Computed values

| Compound | Symmetry | System | Functional | Remark | Result |
|---|---|---|---|---|---|
| gaseous Mo(EtCp)(CO) | - | name: carbonyl(ethylcyclopentadienyl)molybdenum | r2SCAN-D4//ωB97X-D3(BJ) | not checked against measurements; a ground state's spin is unsure | adiabatic electron affinity 0.90 eV; anion vertical detachment energy 0.93 eV |
| bulk HfF4 | C2/c | etch reaction HfF4(s) + 3 Hacac(g) → HfF(acac)3(g) + 3 HF(g) | ωB97M-V//r2SCAN+rVV10 | only r2SCAN+rVV10 has a lab check's verdict | overall reaction energy per atom removed 2.21 eV |